We ran SevenNet-0 (machine-learned potential) on orthorhombic BaPd₂SbBi in Pmm2, orthorhombic and found that its heat of formation is -0.7 eV/atom.
When In2Hf2O7 in C2/m is calculated with PBEsol (remark: doubtful: it includes the strain energy of another functional's geometry), the heat of formation is -2.5 eV/atom.
In the lab, ZrO2 (P21/c) shows a formation enthalpy of -1100.6 kJ/mol (monoclinic, 298 K). We ran LDA on monoclinic ZrO₂ (remark: doubtful: it includes the strain energy of another functional's geometry) and found that its heat of formation is -3.8 eV/atom.
In experiments on GeBi2Te4 (R-3m), the formation enthalpy is -114 kJ/mol. When rhombohedral GeBi₂Te₄ in R3m, rhombohedral is calculated with MS2 (remark: doubtful: it includes the strain energy of another functional's geometry), the heat of formation is -0.2 eV/atom.
We ran LDA on monoclinic CsInTe₃ in P2₁/c, monoclinic (remark: doubtful: it includes the strain energy of another functional's geometry) and found that its heat of formation is -0.6 eV/atom.
When trigonal Sn₂GeSeTe₂ in P3m1, trigonal is calculated with PET-OMAD-S (machine-learned potential), the heat of formation is -0.3 eV/atom.
When BaZn2P2 in I4/mmm is calculated with PBEsol, the heat of formation is -0.7 eV/atom.
When BiSbSeTe2 in R3m is calculated with LDA (remark: doubtful: it includes the strain energy of another functional's geometry), the heat of formation is -0.3 eV/atom.
We ran PBEsol on monoclinic ordered Ge₁.₅SnSi₀.₅N₄ in Pm, monoclinic (remark: doubtful) and found that its heat of formation is -0.1 eV/atom.
We ran rev-vdW-DF2 on a two-dimensional crystal of rhombohedral PdBr₂ in R-3m, rhombohedral (1 ML) and found that its heat of formation is -0.3 eV/atom.
We ran PET-OMat-S (machine-learned potential) on a two-dimensional crystal of ordered TaSe₁.₂₅S₀.₇₅ and found that its heat of formation is -0.9 eV/atom.
When monoclinic IrNi₃Ge₂Si₂ in Pm, monoclinic is calculated with MACE-MPA-0 (machine-learned potential), the heat of formation is -0.4 eV/atom.
We ran PBEsol on rhombohedral K₂Al₂ZrO₆ in R-3m, rhombohedral (remark: doubtful: it includes the strain energy of another functional's geometry) and found that its heat of formation is -2.6 eV/atom.
We ran LDA on monoclinic ordered Hf₀.₂₅Zr₀.₅Ti₀.₂₅Si₀.₇₅Ge₀.₂₅ in Pm, monoclinic (remark: doubtful: it includes the strain energy of another functional's geometry) and found that its heat of formation is -0.9 eV/atom.
We ran PBE on Cd3SSe2 in R3 (remark: doubtful: it includes the strain energy of another functional's geometry) and found that its heat of formation is -0.6 eV/atom.
When a sheet of Ge2Bi2Se5 in P-3m1 (1 layer) is calculated with rev-vdW-DF2, the heat of formation is -0.3 eV/atom.